[HSE06-D3(BJ)//r2SCAN+rVV10 with a CCSD(T) cluster correction] H-covered 4H-SiC(000-1), reaction SiH2Cl2(g) + H* → SiH2Cl* + HCl(g) (exchange with a surface group; the two bonds swap partners) at a surface C atom, 0.98 nm² cell (remark: not checked against measurements): activation energy from the adsorbed state = 2.65 eV, ΔETS (vs. separated reactants) = 2.28 eV, ΔE‡_rev (adsorbed products → TS) = 2.25 eV, overall energy barrier including desorption (largest rise from any state to a subsequent one) = 2.65 eV
[r2SCAN+rVV10] bare Ru(0001), reaction C6H18NSi2* + H2O → SiMe3(NHSiMe3) + OH* at a full inhibitor layer of hexamethyldisilazane (bound by SiMe3(NHSiMe3) → Si2C6H18N* + ½ H2; 1.9 per nm²), 1.57 nm² cell (remark: this method missed its lab check on layers' densities and losses): activation barrier from the adsorbed state = 0.81 eV, saddle-point energy relative to the isolated reactants = 0.25 eV, maximum barrier from a local minimum on the reaction path = 1.22 eV, adsorbed-product state energy with respect to the isolated reactants = -0.23 eV, overall reaction energy, separated reactants to separated products = 0.75 eV, gaseous product desorption energy = 0.98 eV
[ωB97M-V//r2SCAN+rVV10] Si(111) covered by 1 ML H (one per top Si atom), etch step (*Si)SiH3 + H2O(g) → *SiH + SiH3(OH)(g) (H2O breaking the last Si-Si back bond), 1.15 nm^2 surface supercell (remark: r2SCAN+rVV10 missed its lab check on barriers): activation energy from the adsorbed state = 1.51 eV, ΔETS (relative to the separated reactants) = 1.38 eV, barrier for the reverse step, starting from the adsorbed products = 2.12 eV, overall barrier including desorption (largest rise from any state to a later one) = 1.51 eV
[rev-vdW-DF2//r2SCAN+rVV10] bare Mo(110) slab, reaction EtI → I* + C2H5* (EtI = iodoethane), simulation cell cross-section 1.12 nm² (remark: r2SCAN+rVV10 missed its lab check on barriers; a lower path may exist): activation barrier from the adsorbed state = 0.09 eV, saddle-point energy relative to the isolated reactants = -1.31 eV
[PBE0-D3(BJ) on r2SCAN+rVV10 geometries] a-Si3N4, reaction Si-N + NH3 → Si-NH2 + H-N of one molecule with one Si-N bond, one bond chosen as representative, 1.84 Å long, coordination 4 N at the attacked Si and 3 Si at the leaving N, angles to the bond at that N 102° and 118° (remark: barely checked against measurements; a learned potential made the glass; other bonds change too; probably about 0.2 eV too low, to judge by coupled cluster on molecules; the highest of 2 saddles; the molecule is no longer intact at the start; a higher saddle may lie on the way): transition-state energy above the molecule's lowest state beside the bond = 0.52 eV
[r2SCAN+rVV10] Nb(110) whose terrace holds 0.8 Br atoms per nm², etch step *Nb + *Br → NbBr(g) (the Nb is an adatom, and takes Br from the terrace), 1.23 nm^2 surface supercell (remark: not checked against measurements; the saddle may be that of another motion): activation energy = 0.44 eV, barrier for the reverse step, starting from the adsorbed products = 0.24 eV
[RPBE//r2SCAN+rVV10] clean Si(001)-2×1 with one Sn atom just underneath the site, reaction SiH2Cl2(g) → SiHCl2* + H* (dissociative adsorption) at the two atoms of one dimer (bare Si and bare Si), periodic surface cell, 2.36 nm² (remark: r2SCAN+rVV10 missed its lab check on barriers): activation energy from the adsorbed state = 0.18 eV, energy of the transition state above the separated reactants = 0.37 eV, reverse activation barrier Ea(rev) = 1.92 eV, overall reaction barrier, maximum energy rise from any state to a subsequent state = 0.37 eV
[RPBE//r2SCAN+rVV10] hydroxylated α-cristobalite SiO2(101) surface with a single-silanol density of 4.9 OH/nm², etch step (*CH2)(*O)2SiF + HCl(g) → (*O)2SiClF + *CH3 (HCl breaking the Si-C back bond; CH2 in place of one of the site's O neighbours), 1.63 nm^2 surface supercell (remark: r2SCAN+rVV10 missed its lab check on barriers): activation energy from the adsorbed state = 2.40 eV, ΔETS (relative to the separated reactants) = 2.24 eV, barrier height for the reverse reaction = 1.18 eV
[HSE06-D3(BJ)//r2SCAN+rVV10] otherwise clean Si(001)-2×1 in which one Ge atom sits in the nearest like top site that has no bond to the site, reaction H* + H* → H2(g) (recombinative desorption) at neighbouring atoms of two dimers in one row (Si-H and Si-H), periodic surface cell, 2.36 nm² (remark: r2SCAN+rVV10 missed its lab check on barriers; a bare dimer is flat rather than buckled in some state): activation energy = 2.22 eV, ΔE‡_rev (adsorbed products) = 0.14 eV
[PBE0-D3(BJ) on r2SCAN+rVV10 geometries] a-Si4O5N2, reaction Si-N + H2O → Si-OH + H-N of one molecule with one Si-N bond, one representative bond, length 1.73 Å, reacting Si center with 2 O and 2 N neighbors, departing N with 3 Si at 107° and 129° relative to the bond (remark: barely checked against measurements; a learned potential made the glass; other bonds change too; probably about 0.2 eV too low, to judge by coupled cluster on molecules; includes the molecule's move from another atom, where it may react more easily; the attacked bond doesn't fully break): transition-state energy above the molecule's lowest state beside the bond = 1.91 eV
[rev-vdW-DF2//r2SCAN+rVV10] Ag(111) with 3.5 Br per nm² on its terrace, etch step *AgBr + *Br → AgBr2(g) (the Ag is an adatom, and takes Br from the terrace), 1.15 nm² cell (remark: not checked against measurements; another form of the site takes a further ligand with no barrier): activation energy = 0.03 eV, barrier for the reverse step, starting from the adsorbed products = 0.06 eV
[r2SCAN+rVV10] clean (2×1)-reconstructed Si0.75Ge0.25(001) under −1.0% epitaxial strain, matched to Si, reaction B (adatom) + Si (top layer) → B (top layer) + Si (adatom) (an adatom's exchange into the top layer), periodic surface cell, 2.36 nm² (remark: not checked against measurements; one random arrangement of the alloy): activation energy = 1.05 eV, reverse activation barrier Ea(rev) = 1.34 eV